Simulation summary

formula	case	theory	remark	calculated energy band gap (counting any defect levels) [eV]
boron-doped AlN, hexagonal BN-like polymorph with planarity enforced, 16.7% cation-site doping	epitaxially strained to the (0001) plane of the wurtzite phase at +3% biaxial strain, single Al$_{40}$B$_{8}$N$_{48}$ SQS	HSE06 on r²SCAN+rVV10 geometries	this method missed its lab check	4.55